Calculated properties

Formula  Symmetry  System  Method  Remark  Result
molybdenum adatom on the silicon-terminated (101) face of MoSi₂ in the C11b structure  -  ideal surface with the energetically preferred termination  RPBE  the same calculation in r2SCAN missed its lab check on pure metals' adatoms; a lower path may exist; this ideal face wouldn't be stable in equilibrium  migration energy perpendicular to [010] 1.55 eV
interstitial O atom in the vicinity of the a-HfO₂/a-InGaZnO₄ interface  -  0.8 Å into the amorphous HfO2 from interface 2, bonded to 1 Hf + 1 In + 1 O at charge 0, bonded to 3 Hf + 1 In at charge -2, Fermi level at the VBM of amorphous InGaZnO4, against O2 molecules  DFT (r2SCAN)  one site in one model; not converged with the cell's size; not checked against measurements  formation energy for a defect charge of -2 3.19 eV
monoclinic ZrO₂  P2₁/c  lanthanum dopant on a zirconium site adjacent to a chlorine dopant on an oxygen site (La_Zr–Cl_O), charge +1, spin 1/2, on the O site with 3 Zr at a mean 2.09 Å, about C1 symmetry, nucleus: O with 3 Zr at 2.03 to 2.18 Å, 2.65 Å from the atom with the most spin  r2SCAN on HSE06 geometries  this charge is never the stable one  ¹⁷O nuclear quadrupole coupling e²Qq/h -0.91 MHz; atomic spin population (Voronoi partitioning) 0.056 electrons
cubic Y₂O₃  Ia3̄  migration of the platinum interstitial, path: the lowest for long-range travel, charge +2  DFT-PBEsol  a rival form or path lies close; not checked against measurements  lowest principal component of the activation elastic dipole tensor, transition state minus the orientation average of the ground state (positive if the crystal expands) -15.0 eV; middle principal value of the elastic dipole difference between the transition state and the orientational average of the ground state, positive for expansion -3.0 eV; maximum eigenvalue of the elastic dipole difference P_saddle − ⟨P_gs⟩, with ⟨ ⟩ the average over orientations (positive = expansive) 7.8 eV
SrF₂ (111) surface  -  reaction Sr* + 2 F* + SiBr4(g) → Sr vacancy + SrFBr(g) + SiFBr3(g) at a top Sr atom (originally bonded to 7 F), A = 1.29 nm² per surface cell  RPBE//r2SCAN+rVV10  r2SCAN+rVV10 missed its lab check on which materials etch  net reaction energy per atom removed 4.22 eV
reaction Rh(acac)(cod)(g) + 19 H2O(g) → Rh(s) + 8 CO2(g) + 5 CO(g) + 57/2 H2(g)  -  acac: acetylacetonate, cod: 1,5-cyclooctadiene  r2SCAN+rVV10//rev-vdW-DF2  this method missed its lab check, putting depositions too far uphill  electronic energy change of the reaction, ΔE 18.79 eV; reaction free energy at 200 °C with each gas at 1 bar 0.97 eV; reaction free energy at 300 °C with each gas at 1 bar -1.60 eV; reaction free energy at 400 °C with each gas at 1 bar -4.25 eV
initially bare (110) surface of rutile SnO₂ after exchanging 3.1 oxygen atoms per square nanometer for 2 bromine atoms apiece  -  A = 1.29 nm² per surface cell  RPBE//r2SCAN+rVV10  sensitive to the slab's thickness  change in the vacuum level from the unmodified surface, with potentials aligned deep in the slab 0.09 eV
Ga₂O₃ with an amorphous structure  -  O atom (bonded to 3 Ga; 2.50 Å from the defect) at an O vacancy holding one H (charge +1; as H on metal; the missing O was bonded to 3 Ga; nearest metals Ga at 1.7 Å, Ga at 1.9 Å, Ga at 2.8 Å, Ga at 2.9 Å and Ga at 3.2 Å)  HSE06 on r2SCAN geometries  such values missed their lab check; a learned potential made the glass  ¹⁷O quadrupolar coupling constant C_Q 6.16 MHz
clean (110) surface of molybdenum  -  C atom (bonded to 3 H and N; one of 3 alike) of intact adsorbed AlH3(NMe3), areal coverage of 0.89 per square nanometer  PBEsol ΔSCF on r2SCAN+rVV10 geometries  its lab check passed, but had no case like this; at best metastable, as a reacted form is lower; the hole is probably overscreened in this small cell; a charge-transfer final state, so the main line may lie higher  C 1s core-level binding energy (CLBE, Fermi-level reference, aligned to one measured peak) 287.39 eV
amorphous Si₃N₄ surface terminated with 4.3 NH₂ and 4.3 NH per nm²  -  etch step (*N)3Si(OH) + H2O(g) → (*N)2Si(OH)2 + *NH (H2O breaking the Si-N back bond, with a neighbouring group of the surface as the proton's relay), Si site with initial bond lengths Si-O 1.65 Å and Si-N 1.73, 1.78, 1.79 Å, breaking the 1.73 Å bond, 1.16 nm² cell  HSE06-D3(BJ)//r2SCAN+rVV10  r2SCAN+rVV10 missed its lab check on barriers; a lower path may exist; its edge-sharing tetrahedra may be unusually reactive; one patch of a glass that a learned potential made; one site of one small amorphous model; the surface is metastable, as it has a lower form  E(TS) − E(adsorbed reactants) 2.17 eV; ΔE_TS vs. isolated reactants 1.35 eV; backward activation energy E_a,b 1.56 eV
AlN(101̄0) with 1 ML of NH₂ on Al and 1 ML of H on N (1 ML = one per top-layer atom of that element)  -  N atom (bonded to 2 C and Hf) of intact adsorbed Hf(NMe2)4, areal coverage of 1.08 per square nanometer  HSE06 ΔSCF on r2SCAN+rVV10 geometries  not checked against measurements  N 1s core-electron binding energy shift (ΔCEBE) relative to N coordinated by 2 C and one Hf in the free TDMAH molecule -1.75 eV
amorphous In-Ga-Zn-O (In:Ga:Zn = 1:1:4)  -  O atom (bonded to 1 In and 3 Zn; to 2 In and 2 Zn without the defect; 3.55 Å from the defect) at interstitial H (charge -1; as a hydroxyl; nearest metals Ga at 2.4 Å, Ga at 2.6 Å, Ga at 2.6 Å, Zn at 2.7 Å and Zn at 2.8 Å)  LAK on r2SCAN geometries  such values missed their lab check; a learned potential made the glass; it may ionize in a larger cell; metals trap two of the electrons, and in HSE06 such forms are almost never as stable as charge +1; includes a lasting rearrangement of the glass  ¹⁷O quadrupolar coupling constant C_Q -2.14 MHz
one K atom on free-standing monolayer 1H-MoS2 with O in place of both S atoms of one column  -  -  r2SCAN+rVV10  not checked against measurements  out-of-plane migration barrier through the layer from the landing site 9.48 eV
otherwise bare GaN(101̄0)  -  reaction H* + H* → H2(g) (recombinative desorption) at two bonded surface atoms (In-H and N-H), lateral cell area of 1.32 nm²  HSE06-D3(BJ)//r2SCAN+rVV10  not checked against measurements  energy change of reaction, final state = separated products 2.40 eV
near-interface Si dangling bond with three C back-bonds at SiO₂/4H-SiC(112̄0)  -  0.8 Å into the 4H-SiC from interface 2, total charge -1, reaction: Si-H → H in one of that atom's back bonds  HISS + transition-state theory with a kT/h prefactor  one path at one site in one model; the same calculation in HSE06 missed its lab check  log10 of the ZPE-corrected reverse rate constant in s⁻¹ at 125 °C 10.5; log10 of the ZPE-corrected reverse rate constant in s⁻¹ at 400 °C 11.7
parallel-aligned MoS₂ bilayer undergoing in-plane interlayer translation from AbA BcB to AbA CaC registry  -  anion sites in capitals, lowest plane first, at a biaxial strain of -4%  optB86b-vdW  not checked against measurements; this method probably binds layers somewhat too strongly  E_b 25.62 meV/Å²; interlayer slip barrier 12.79 meV per unit cell; E_barrier/A for interlayer sliding 1.603 meV/Å²
hydroxylated monoclinic HfO2(-111), with 2.3 terminal OH and 2.3 bridging OH per nm²  -  band of the C-H stretch of CH bonded to two C and Hf (10 modes per cell) at the reacting site after the step O-H* + HfCp2Cl2 → O-Hf(C5H5)2Cl* + HCl, 1.3 nm² cell  r2SCAN+rVV10  the product may have lower forms  mean length of the bonds involved in the stretch 1.082 Å; interatomic force constant along the bond axis, from the Cartesian Hessian 33.5 eV/Å²
amorphous-phase Si₂N₂O  -  reaction Si-O + H2S → Si-SH + H-O of one molecule with one Si-O bond, representative 1.64 Å Si–O bond in the empty glass, attacked Si with 1 O + 3 N, leaving O with 2 Si at 133° to the bond  r2SCAN+rVV10  a learned potential made the glass  attacked-Si Bader charge 3.12 e; leaving O Bader charge -1.64 e
hydroxylated α-cristobalite SiO₂(101) (single silanols, 4.9 OH/nm²)  -  reaction O-InEt2* + H2O → O-InEt(OH)* + C2H6 (co-reactant's ligand exchange; following O-H* + InEt3 → O-InEt2* + C2H6; the grafted In is bonded to one O and one OH of the surface), lateral cell size 1.63 nm²  transition-state theory on HSE06-D3(BJ)//r2SCAN+rVV10 with a ωB97M-V cluster correction  r2SCAN+rVV10 missed its lab check on barriers  log10 of the number of barrier crossings per second per free site from the gas at 1 Torr and 100 °C -4.5; log10 of the number of barrier crossings per second per free site from the gas at 1 Torr and 200 °C -3.1; log10 of the number of barrier crossings per second per free site from the gas at 1 Torr and 300 °C -2.2; log10 of the number of barrier crossings per second per free site from the gas at 1 Torr and 400 °C -1.6; lg(k/s⁻¹) for passage over the barrier from the adsorbed state at 100 °C -3.6; lg(k/s⁻¹) for passage over the barrier from the adsorbed state at 200 °C -0.3
diffusion of P along the (112̄2)[11̄00] symmetric tilt GB in hcp Ru  -  -  DFT-PBEsol  the same calculation in r2SCAN missed its lab check  energy penalty for substitutional occupancy by P relative to its most stable state there 0.00 eV; relative stability of the P_Ru–V_Ru pair (energy above the most stable P state there) 1.87 eV; excess energy of interstitial or interstitialcy P over the most favorable P state there 0.58 eV
F on O's site in amorphous In-Ga oxide (In:Ga = 3:1)  -  at an O site originally bonded to Ga at 1.82 Å, In at 2.23 Å, In at 2.24 Å, Fermi level at the conduction band minimum, against ½F2 and ½O2  DD-PBE0  a learned potential made the glass; not checked against measurements; one site in one model  energy of formation for charge state +1 -0.97 eV
Si(100)-(2×1):F with F–Si–Si–F dimers  -  Ta atom (bonded to 5 Cl, and to F of the surface) of intact adsorbed TaCl5, areal coverage of 0.85 per square nanometer  r2SCAN on r2SCAN+rVV10 geometries  less sure, as electrons probably drifted into a level that the hole pulls down  Q_Bader of Ta (final state, incl. core-hole charge) 2.19 e; Bader electrons gained by the adsorbate upon core-hole creation (overestimates the charge transfer) 0.40
rock-salt AlN co-doped with 8.33 at.% Be and 8.33 at.% Ge (cation basis)  -  stress-free, Al₄₀Be₄Ge₄N₄₈ SQS supercell, one configuration  r2SCAN+rVV10  -  effective coordination number around Al 6.0; mean bond length around Al 2.015 Å; effective coordination number around Ge 5.9; mean bond length around Ge 1.996 Å; effective coordination number around Be 3.4; mean bond length around Be 1.819 Å
α-Al2O3  R-3c  C on Al's site next to a vacancy of Al, charge +3, spin 5/2, about C1 symmetry, nucleus: C with 3 O at 1.28 to 1.29 Å, part of the defect, 6.87 Å from the atom with the most spin  hybrid DFT (HSE06)  -  ¹³C isotropic hyperfine parameter a_iso 0.01 MHz; anisotropic ¹³C HFC A_aniso (A∥ = A_iso + 2A_aniso) 0.20 MHz; atomic spin population (Voronoi partitioning) 0.000 electrons
LaF₃ (0001) surface  -  ligand transfer F* + TaCl5 → Cl* + TaFCl4, which hands Cl to a top La atom (originally bonded to 9 F), A = 1.33 nm² per surface cell  r2SCAN+rVV10  other bonds change too  change in zero-point energy on adsorption, before reaction 0.03 eV; ZPE correction to the reaction energy (separated reactants → separated products) 0.01 eV
(111) face of bare platinum  -  ordered monolayer of the phosphonic acid C10H6F17O3P (R-PO(OH)2 → RPO3H* + ½ H2, R = 1H,1H,2H,2H-perfluorodecyl), surface density 3.75 molecules per nm², 1 in each cell  rev-vdW-DF2  not checked against measurements  SAM formation energy per molecule vs the unfunctionalized surface and gas-phase precursor (negative if exothermic) -1.37 eV; ΔE_rxn per unit area (vs uncoated surface + gas, negative if exothermic) -5.2 eV/nm²; bare-substrate work function 5.99 eV
single Hf atom on freestanding 1T-TiS₂ monolayer with one S vacancy in the top S layer  -  at the minimum-energy position  r2SCAN+rVV10  the atom pulls one of the sheet's from its place  signed height from the midplane of the layer, positive above 1.39 Å; q_Bader(Hf) 1.90 e; Hirshfeld spin moment of Hf 0.11 Bohr magnetons; M_tot 4 Bohr magnetons; nearest-neighbour Hf–S distance 2.29 Å; nearest-neighbour Hf–Ti distance 3.04 Å
wurtzite InN  P6₃mc  lead dopant on an indium site (Pb_In), μ_Pb = 0 eV and μ_In = 0 eV, referenced to the elements  r2SCAN with HSE06 band edges + a hydrogenic model with r2SCAN's band mass  an unsure finite-size correction; not checked against measurements  defect formation energy of the 0 charge state for E_F at the valence band edge 1.03 eV
amorphous In-Ga-Zn-O (In:Ga:Zn = 2:1:2)  -  O atom (bonded to 2 In and 1 Ga; 3.50 Å from the defect) at an O vacancy (charge 0; the missing O was bonded to 1 In, 1 Ga and 1 Zn; nearest metals Ga at 1.6 Å, In at 1.6 Å, Zn at 2.0 Å, In at 3.3 Å and Zn at 3.4 Å)  HSE06 on r2SCAN geometries  such values missed their lab check; a learned potential made the glass  ¹⁷O quadrupolar coupling constant C_Q 4.81 MHz
ceria (CeO₂)  -  scandium dopant on a cerium site (Sc_Ce), spin-polarized, total moment 1 μB at charge state 0 and 0 μB at charge state -1  r2SCAN + one-dimensional multiphonon theory with HSE06 coupling  such values missed their lab check badly, and real capture can be far faster  electron-capture cross section of the 0 charge state at 300 K, direct multiphonon process 7.2e-19 cm²
aqueous-phase Si–Br bond breaking by F⁻ attack on a Si(SiH₃)₃–Br cluster representing silicon after halogen etching  -  no additional explicit H2O molecules, 1 mol/L etchant, direct route without an adduct  DLPNO-CCSD(T)/CBS//B3LYP-D4 plus ωB97M-V/SMD solvation  this method missed its lab check; the change with temperature is unreliable; rough, as its top isn't a saddle; with so few waters the barrier may be far off  log10(k_Eyring/s⁻¹) per bond at 80 °C with 1 mol/L etchant 9.0
anatase cell of 16 TiO₂ units with 1 Ga and 1 V occupying Ti positions  -  most stable arrangement identified, P1 cell fully relaxed at 0 GPa, ideal anatase axis convention with a ≤ b  DFT-PBEsol  the same calculation in PBEsol on the r2SCAN+rVV10 structure missed its lab check  high-frequency dielectric constant along a 6.80; ε_∞ along b 6.66; ε_∞ along c 6.30